Calculated properties

r²SCAN+rVV10 run on cubic Be₄Se₃Te (P4̄3m, no. 215), neutral selenium vacancy, 32-atom cell, chemical potentials of the pure elements (remark: doubtful: it includes the strain energy of another functional's geometry) finished: formation energy E_f = 5.3 eV
DFT (PBE) run on monoclinic O₈Ti₃Zr (Pm, no. 6), neutral interstitial zirconium, 24-atom cell, chemical potentials of the pure elements finished: formation energy E_f = 1.0 eV
r2SCAN meta-GGA run on Ge3Si3N8 (P-6), neutral Si-on-Ge antisite, 28-atom cell, from the pure elements (remark: doubtful: it includes the strain energy of another functional's geometry) finished: formation energy E_f = -2.6 eV
LAK run on orthorhombic AlInN₆Sc₄ (Cmmm, no. 65), neutral aluminum-on-scandium antisite (site 1 of 2), 24-atom cell, chemical potentials of the pure elements (remark: doubtful: it includes the strain energy of another functional's geometry) finished: formation energy E_f = 2.0 eV
MACE-MPA-0 (machine-learned potential) run on PdTe2 (P-3m1), neutral B interstitial, 27-atom cell, Te-rich finished: formation energy E_f = 1.9 eV
DFT (PBEsol) run on NiSi3P4 (Fmm2), neutral Si-on-Ni antisite, under +0.75% of biaxial strain in the (110) plane, 32-atom cell, from the pure elements finished: formation energy E_f = 3.6 eV
MACE-MPA-0 (machine-learned potential) run on rhombohedral Al₄GaN₅ (R3m, no. 160), neutral gallium vacancy, 40-atom cell, chemical potentials of the pure elements finished: formation energy E_f = 6.9 eV
DFT (PBE) run on trigonal CGe₃ (P3m1, no. 156), neutral germanium vacancy (site 6 of 6), 32-atom supercell, C-rich conditions finished: formation energy E_f = 0.5 eV